Calculated properties

We ran DFT (r2SCAN) on scheelite LaNbO₄ (-3% uniaxial strain along [001]) and found that its energy relative to the unstrained cell is 5.505 meV/atom and its uniaxial stress, positive in tension is -4.194 GPa.
We ran DFT (r2SCAN) on BaCa2P2 [P-3m1] (+3% uniaxial strain along [11-20]) and found that its energy relative to the unstrained cell is 4.672 meV/atom and its uniaxial stress, positive in tension is 1.624 GPa.